Computed values

Crystal & Space group & Case & Method & Remark & Result \\
\hline
amorphous In-Zn oxide (In:Zn = 1:1) & - & O atom (bonded to 3 In and 1 Zn at 1.91 to 2.26 Å), defect-free, quenched sample 4 & r2SCAN & such values missed their lab check; a learned potential made the glass & quadrupole coupling C_Q of ¹⁷O 2.06 MHz; field-gradient asymmetry η 0.16 \\
CH$_{2}$CC(ads) → CHCC(ads) + H(ads) on CoSi(100) with mixed Co/Si termination & - & - & harmonic transition-state theory on optB88-vdW//rev-vdW-DF2 & the same calculation in rev-vdW-DF2 missed its lab check on barriers & log10 of the forward rate constant in s⁻¹ (200 °C) 4.5; log10 of the forward rate constant in s⁻¹ (300 °C) 5.9; log10 of the forward rate constant in s⁻¹ (400 °C) 6.8; log10 of the backward rate constant in s⁻¹ (300 °C, per site at unit coverages) 7.2 \\
Si(111):H with one H per top Si & - & etch step (*Si)SiF3 + HF(g) + HF(g) → *SiH + HF(g) + SiF4(g) (HF breaking the last Si-Si back bond, with a second HF as the proton's relay; once the site has reacted with 2 HF), 1.15 nm² slab cell & HSE06-D3(BJ)//r2SCAN+rVV10 & r2SCAN+rVV10 missed its lab check on barriers & activation barrier (from the adsorbed state) 1.90 eV; transition-state energy (relative to the separated reactants) 1.29 eV; reverse barrier (from an intermediate) 3.34 eV \\
dissociation of Mo(HF)NF$_{3}$* into MoNF$_{3}$* and HF* on Mo/N-terminated β-Mo$_{2}$N(001) & - & - & RPBE//rev-vdW-DF2 & - & activation barrier from the adsorbed reactant 0.08 eV \\
GaN(10$\bar{1}$0) (initially clean) + 9.1 HF(ads) per nm² & - & reaction HF(g) → HF(surface, split or whole), 0.99 nm² slab cell & HSE06//r2SCAN+rVV10 & not checked against measurements; a rebuilt layer, which a real surface needn't reach & mean reaction energy (from zero up to this coverage) -1.93 eV; mean reaction energy (from 6.1 per nm² up to this coverage) -0.54 eV \\
W(110) (clean surface) & - & triethylaluminium adsorbed on a full inhibitor layer of (dimethylamino)trimethylsilane (bound by SiMe3(NMe2) → SiC5H14N* + ½ H2; 2.0 per nm²), at a gas pressure of 10 Pa, in a 1.48 nm² simulation cell & transition-state theory on rev-vdW-DF2//r2SCAN+rVV10 & not checked against measurements; with estimated vibrations & log10 of the equilibrium fractional coverage by the intact molecule, ignoring reactions (250 °C) -8.7 \\
cubic MgO (magnesium monoxide) & Fm$\bar{3}$m & hydrogen–boron defect pair (H$_{i}$–B$_{Mg}$), charge +2, atom: B with 3 O at 1.39 to 1.40 Å and 3 Mg at 2.39 to 2.42 Å, part of the defect & PBEsol ΔSCF on r2SCAN geometries & such values missed their lab check, which had only other elements & core-level B 1s binding-energy shift (relative to B on Mg's site at charge +1) 0.30 eV \\
CuBe & Pm-3m & slip by [001] on (100) & LDA on r2SCAN geometries & not checked against measurements & unstable stacking fault energy (relaxed only along the normal) 1812 mJ/m² \\